DFT results

CCSD(T)//ωB97X-D3(BJ) run on gaseous Ir(CO)2, name: dicarbonyliridium (remark: not checked against measurements; includes a large, rough spin-orbit shift) finished: EA_vert = 1.41 eV
ωB97X-D3(BJ) run on the product complex of the gas-phase ligand exchange Mo(CH2CHCH2)Cp(CO)2 + BH3 → MoHCp(CO)2 + BH2CH2CHCH2, singlet finished: r(B–C) for the bond made in the reaction = 1.60 angstrom, MBO of the B–C bond that forms in the reaction = 1.08
B2GP-PLYP-D3(BJ)//ωB97X-D3(BJ) run on gaseous IrHCl, name: chlorohydridoiridium (remark: not checked against measurements) finished: IP_vert = 9.19 eV, adiabatic ionization energy = 9.05 eV, adiabatic EA = 2.70 eV, VDE (anion) = 3.10 eV
rev-vdW-DF2 run on Si_ad on the Al/Co-terminated (110) facet of CoAl finished: minimum adsorbate–surface Si–Co distance = 2.20 angstrom, minimum adsorbate–surface Si–Al distance = 2.67 angstrom
r2SCAN-D4//PBE0-D3(BJ) run on gas-phase reaction W(NtBu)2(OEt)2 → W(NtBu)2(OEt) + OEt (remark: not checked against measurements) finished: bond dissociation enthalpy at 298 K = 412.5 kJ/mol
rev-vdW-DF2 run on bare Si(001)-2×1, band of the antisymmetric Si-H stretch of SiH2 bonded to Ge and Si (mixed with the Si-H stretch of SiH2 bonded to Si; one mode per cell) at the reacting site after the step Si2H6(g) → Si2H5* + H* (at the two atoms of one dimer (bare Si and bare Ge)), computational cell 2.4 nm² in area (remark: not checked against measurements; the product may have lower forms) finished: integrated IR absorption intensity per cell, polarised along the surface normal = 2.0 km/mol
LAK on r2SCAN geometries run on amorphous indium gallium oxide with an atomic In:Ga ratio of 1:2, In atom (neighbours O at 2.05, 2.09, 2.10, 2.13 and 2.54 Å; nearest metal Ga at 3.08 Å; 5.06 Å from the defect) at an O vacancy (charge +1; the missing O was bonded to 3 Ga; nearest metals Ga at 2.0 Å, Ga at 2.1 Å, Ga at 2.4 Å, Ga at 2.8 Å and Ga at 3.3 Å) (remark: not checked against measurements; a learned potential made the glass; the isotropic part lacks core polarization; this form is never the stable one in HSE06) finished: ¹¹⁵In isotropic hyperfine coupling constant = 211 MHz, ¹¹⁵In HFCC (smallest-magnitude principal component) = 206 MHz, intermediate-magnitude principal value of the ¹¹⁵In hyperfine tensor = 206 MHz, principal hyperfine parameter A_ii of ¹¹⁵In (largest in magnitude) = 221 MHz
r2SCAN-D4//ωB97X-D3(BJ) run on gas-phase dissociative electron attachment e⁻ + Hf(SiMe3)Cl3 → HfCl3⁻ + SiMe3 (remark: not checked against measurements) finished: thermodynamic threshold (T = 0 K) = 1.42 eV
B2GP-PLYP-D3(BJ)//ωB97X-D3(BJ) run on gas-phase dissociative electron attachment e⁻ + RhCp(CO)(CNMe) → RhCp(CO) + CNMe⁻ (as loosely held pieces), CNMe: methyl isocyanide (remark: not checked against measurements; a ground state's spin is unsure) finished: thermodynamic threshold (T = 0 K) = 2.75 eV
harmonic transition-state theory on rev-vdW-DF2 run on the reaction AlH(acac)* → Al(acac)* + H* on Al/Ir-terminated IrAl(110), acac: acetylacetonate (remark: this method missed its lab check on barriers; a bond is so stretched that an adsorbate may be little more than its pieces) finished: log10(k_f/s⁻¹) at 200 °C = 11.9, log10(k_f/s⁻¹) at 300 °C = 12.1, log10(k_f/s⁻¹) at 400 °C = 12.3
ωB97X-D3(BJ) run on gaseous Cu(CH3CH(CH3)NC(CH2)NCH(CH3)CH3) finished: dipole moment μ = 0.56 D
ωB97M-V//ωB97X-D3(BJ) run on dissociation of gaseous TaHCl₃⁺ into TaCl₃ and H⁺ (remark: not checked against measurements; a ground state's spin is unsure; spin-contaminated) finished: dissociation energy (T = 0 K) = 8.80 eV